DFT results

[r²SCAN+rVV10] 6-coordinate surface site on α-AlF₃(011̄2), ligand transfer F* + Si(CH3)4 → CH3* + SiF(CH3)3, which hands CH3 to a top Al atom (originally bonded to 6 F), in-plane supercell area: 1.92 nm2 (remark: the product has a lower form): length of the new C-Al bond in the product = 2.58 Å